Simulation summary

Within r2SCAN+rVV10//rev-vdW-DF2, scission of chemisorbed CO2 into adsorbed CO and adsorbed O on CsCl-type RuSi(110) with Ru/Si termination (remark: not checked against measurements) is found to have an energy change of the surface reaction, each species adsorbed on its own of -1.20 eV. Within r2SCAN+rVV10, the reaction Si-O + HF → Si-F + H-O of one molecule with one Si-O bond in SiO2 in non-crystalline form (lowest of all such bonds tested) (remark: this method missed its lab check on reaction energies; a learned potential made the glass) is found to have a ΔEr with respect to the isolated gas molecule and the empty glass host (exothermic if < 0) of -1.20 eV.